Calculated properties

When an O atom (bonded to 1 In and 2 Ga; 2.89 Å from the defect) at interstitial H (charge +1; as a hydroxyl; nearest metals Ga at 2.3 Å, Zn at 2.4 Å, Zn at 2.4 Å, Ga at 2.7 Å and Ga at 3.0 Å) in amorphous mixed oxide of indium, gallium and zinc in the atomic proportions 1:4:1 is calculated with DFT-r2SCAN (remark: not checked against measurements; a learned potential made the glass; without the cell's charged background, about 0.2 eV higher per unit of positive charge; with the core hole its sign may differ), the initial-state contribution to the O 1s binding energy shift from the average over O atoms in the defect-free film is -0.26 eV and the change in the atom's initial-state O 1s binding energy on introducing the defect is -0.05 eV. When gaseous Cu(MeCp)2 (name: bis(methylcyclopentadienyl)copper) is calculated with ωB97X-D3(BJ), the zero-point vibrational energy is 6.045 eV. We ran harmonic transition-state theory on rev-vdW-DF2 on Al–Cl bond cleavage in Al(CH$_3$CH(CH$_2$)CH$_3$)3Cl* to give Al(CH$_3$CH(CH$_2$)CH$_3$)3* and Cl* on the Al-terminated (10$\bar{1}$1) surface of Ni$_2$Al$_3$ (remark: this method missed its lab check on barriers; no saddle was found on the path) and found that its log10 of the rate constant of the forward reaction in s⁻¹ at 200 °C is 10.0, its log10 of the rate constant of the forward reaction in s⁻¹ at 300 °C is 10.8, its log10 of the rate constant of the forward reaction in s⁻¹ at 400 °C is 11.4 and its log10 of the reverse rate constant in s⁻¹ at 300 °C, per site at unit coverages is 8.8. We ran DFT-r2SCAN on the N$_{i}$ defect in C (carbon) (Fd$\bar{3}$m, cubic) (charge 0, C2v symmetry, atom: the defect's N, with 3 C as neighbours) and found that its largest eigenvalue of the on-site force-constant matrix (all other atoms held fixed) is 106.9 eV/Å², its second-largest eigenvalue of the single-atom Hessian (all other atoms frozen) is 69.9 eV/Å² and its on-site force constant along the softest direction (all other atoms fixed) is 11.3 eV/Å².